Within TM, Al4 As2 Cd1 Sb2 Se1 [Pm] is found to have a formation energy of -0.26 eV atom⁻¹.

Within r2SCAN+SOC, a (110) slab of Cs1 Sb1 Sn1 [C2/m] (8.4 Å thick layer) is found to have an ionisation energy of 3.67 eV.

Measurements on MgSiN2 (Pna21) find a band gap of 5.6 eV (X-ray emission and absorption). Within DD-r2SCANH, orthorhombic magnesium silicon nitride is found to have a calculated widest gap in the density of states around EF of 6.524 eV and a calculated energy separation between the highest filled and lowest empty states of 6.524 eV.

Within DFT-r2SCAN, a (010)-oriented slab of Ca2 O6 Pb1 Sn1 (approximately 12 Å thick, indexed in the ordered unit cell, with Se on the outermost O sites) is found to have an ionisation energy of 6.59 eV.

Within DFT-PBEsol, Ag2 Br6 Rh1 [P-31m] is found to have an electronic DOS in a window of about ±0.2 eV centered on the Fermi energy of 0.922 states/eV per atom.

Within DFT-r2SCAN, As5 Ga1 In4 [I-4] is found to have a formation energy of -0.40 eV atom⁻¹.

A neutral Sn_{Au} center (6-fold site) in Au7 Ga1 Sb2 Sn2 [I4/mmm] (24-atom simulation cell) was studied in SOGGA, where its electronic DOS in a window of about ±0.4 eV centered on the Fermi energy equals 0.443 states/eV per atom.

Within DFT-HSE06, a neutral C_{i} center in Au1 Sn3 Te4 [R3m] (supercell size: 32 atoms, reference: pure elements) (remark: doubtful: it includes the strain energy of another functional's geometry) is found to have a formation energy E_f of 4.43 eV.

Within MS0, the (110) surface of In2SnS [I-42d] (4.4 Å film) (remark: doubtful: it includes the strain energy of another functional's geometry) is found to have a surface energy σ of 0.29 J/m².

A Mg_{Ca} center in Ca1 Cu2 O3 [Pmmn] (1 out of 8) was studied in DFT-r2SCAN, where its electronic DOS in a window of about ±0.4 eV centered on the Fermi energy equals 0.279 states/eV per atom.

A (110) slab of Ga3 Pt1 Ru2 [P4/mmm] (8.6 Å thick layer) was studied in DFT-HSE06 (remark: doubtful: it includes the strain energy of another functional's geometry), where its surface energy σ equals 1.70 J/m².

Experimentally, undoped SiC (15R, R3m) has a band gap of 3.0 eV (indirect). A Cr_{Si} center (site 5 of 5) in 15R-carborundum [R3m] (1 out of 35) was studied in DFT (LDA), where its calculated widest gap in the density of states around EF equals 0.952 eV and its calculated energy separation between the highest filled and lowest empty states equals 0.952 eV.

A (11-20) slab of C2 Sb1 Sn1 Zr4 [P-6m2] (6.7 Å thick layer) was studied in MS0, where its electronic DOS in a window of about ±0.2 eV centered on the Fermi energy equals 0.565 states/eV per atom.

Within HSE03, Mg1 Si1 Yb1 [Pnma] is found to have an electronic DOS in a window of about ±0.4 eV centered on the Fermi energy of 0.162 states/eV per atom.

Co1 F1 Li1 O4 S1 [P-1] was studied in DFT-HSE06, where its calculated widest gap in the density of states around EF equals 4.838 eV, its calculated energy separation between the highest filled and lowest empty states equals 4.838 eV and its largest single-site spin moment (m_max) equals 2.723 μ_B.

Within rev-vdW-DF2, a 2D sheet of Sb6 Se1 Te8 [C2/m] (1 monolayer) is found to have an electron affinity (EA) of 4.43 eV.

Within DFT-PBEsol, a (010) slab of BaSi2 (barium silicide) [C2/m] (8.3 Å thick layer) is found to have an average nearest-neighbor distance of 2.642 Å, an extent of the slab's atomic coordinates along the surface normal of 6.657 Å and a shortest interatomic distance d_min of 2.328 Å.

Within DFT-PBEsol, Co2 Fe3 Pt4 [C2/m] is found to have an electronic DOS in a window of about ±0.2 eV centered on the Fermi energy of 0.827 states/eV per atom, a spin polarization near the Fermi level of -47.97 % and a largest single-site spin moment (m_max) of 2.958 μ_B.

The (001) surface of Na2ThAg2Se4 [C2/m] (20.8 Å film) was studied in r2SCAN+SOC (remark: doubtful: it includes the strain energy of another functional's geometry), where its surface energy σ equals 0.20 J/m².

Within DFT-HSE06, a (001) slab of Fe1 Ge1 Hf1 [P4/nmm] (12.4 Å thick layer) (remark: doubtful: it includes the strain energy of another functional's geometry) is found to have a surface energy σ of 1.09 J/m².

A neutral Li_{i} center in half-Heusler NbIrGe (24-atom simulation cell) was studied in mBJ (remark: doubtful: the moment doesn't fit the electron count, so bands are partly filled on this k-mesh), where its total magnetization of the cell equals 0.519 μ_B and its largest single-site spin moment (m_max) equals 0.066 μ_B.

Within DFT-HSE06, a 2D sheet of S2 Se2 Sn1 W1 [Cm] (3 monolayers) (remark: doubtful) is found to have a work function Φ of 5.98 eV.

Ba1 O6 Sn1 Sr1 Ti1 [F-43m] was studied in DFT-PBEsol, where its formation energy equals -2.80 eV atom⁻¹.

Within DFT-HSE06, a (100) slab of CuAl2-type iron digermanide (11.6 Å thick layer) is found to have an electronic DOS in a window of about ±0.2 eV centered on the Fermi energy of 0.290 states/eV per atom, a spin polarization near the Fermi level of -10.20 % and a largest single-site spin moment (m_max) of 2.699 μ_B.

A Li_{Cu} center in Cu2 Pt7 [P-31m] (1 out of 6) was studied in DFT-PBEsol, where its electronic DOS in a window of about ±0.4 eV centered on the Fermi energy equals 1.038 states/eV per atom.

Within SevenNet-0 (machine-learned potential), Co2 Ni5 Pt2 [C2/m] is found to have a formation energy of -0.01 eV atom⁻¹.

Within DFT-r2SCAN, a neutral Ge_{P} center in Ge3 P4 [P-43m] (28-atom simulation cell, Ge-rich chemical potentials) is found to have a formation energy E_f of 0.89 eV.

Al1 Au1 S2 [C2/c] was studied in rev-vdW-DF2 (remark: doubtful: it includes the strain energy of another functional's geometry), where its formation energy equals -0.82 eV atom⁻¹.

Sb substituting for Si (next to 5 Si, 4 V and 1 W) in VW2MoSi8 [P4/mmm] (1 in 32) was studied in vdW-DF3-opt1, where its electronic DOS in a window of about ±0.4 eV centered on the Fermi energy equals 0.223 states/eV per atom.

Within rVV10, a sheet of MgSc2Br6 [C2/m] (3 layers) is found to have a work function Φ of 3.86 eV.

Within DFT-r2SCAN, a neutral Si-on-Mo antisite in MoSiC2 [P-4m2] (32-atom cell, from the pure elements) is found to have a formation energy E_f of -1.79 eV.

A neutral Ca_{Pd} center (site 2 of 2) in Ca5 Ge1 Pd2 [Fmmm] (supercell size: 32 atoms, reference: pure elements) was studied in DFT-PBEsol (remark: doubtful: a label or description may not fit the structure that was computed), where its formation energy E_f equals 3.20 eV.